First-principles data

With r²SCAN+U, we obtain for triclinic Li₄Ni₃Sn₅O₁₆ [P1] a density of 5.73 g/cm³ and an energy above competing phases of 19 meV/atom.
With r²SCAN, we obtain for Ba8Nb7WO28 [P1] a density of 4.42 g/cm³, an energy above competing phases of 130 meV/atom and a cohesive energy of 6.39 eV/atom.
With r²SCAN+rVV10, we obtain for Ag2BiSbSe4 [I-4m2] a density of 7.47 g/cm³, an energy above competing phases of 40 meV/atom, a cohesive energy of 3.05 eV/atom and a states at Fermi level of 0.08 per eV per atom.
With r²SCANh, we obtain for triclinic Li₁₆Tl₁₅Zn₁₆PdS₃₂ [P1] a density of 5.33 g/cm³ and an energy above competing phases of 56 meV/atom.
With r²SCAN+rVV10, we obtain for trigonal tripotassium sodium diselenate a density of 3.29 g/cm³, an energy above competing phases of -8 meV/atom and a cohesive energy of 3.88 eV/atom.
With r²SCAN, we obtain for monoclinic Ca₅Au₂ [C2/c] a density of 4.45 g/cm³, an energy above competing phases of -5 meV/atom, a cohesive energy of 3.04 eV/atom and a states at Fermi level of 0.76 per eV per atom.
With r²SCAN, we obtain for monoclinic Al₂S₃ (aluminium sulfide) [Cc] a density of 2.30 g/cm³, an energy above competing phases of 6 meV/atom and a cohesive energy of 4.44 eV/atom. Experiment gives Al2S3 (P61) a cohesive energy of 4.59 eV per atom (heats of formation). Experiment gives Al2S3 (wurtzite) a density of 2.55 g/cm³.
With r²SCAN+rVV10, we obtain for Na2CdSnSe4 [I-42m] a density of 4.09 g/cm³ and a cohesive energy of 3.06 eV/atom.
With r²SCAN, we obtain for Zr5Ga2C3 [R-3m] a density of 6.46 g/cm³, an energy above competing phases of 16 meV/atom, a cohesive energy of 6.58 eV/atom and a states at Fermi level of 0.26 per eV per atom.
With r²SCAN+rVV10, we obtain for rhombohedral ScNbC₂ [R-3m] a density of 5.74 g/cm³, an energy above competing phases of -42 meV/atom, a cohesive energy of 7.38 eV/atom and a states at Fermi level of 0.13 per eV per atom.
With r²SCAN+rVV10, we obtain for orthorhombic BiWO₄ [Cmcm] a density of 9.39 g/cm³, a cohesive energy of 5.65 eV/atom and a states at Fermi level of 0.19 per eV per atom.
Calculations on tetragonal Ce₄AsS₃ [I4/mmm] with PBEsol yield a density of 6.64 g/cm³, an energy above competing phases of 7 meV/atom and a states at Fermi level of 1.88 per eV per atom.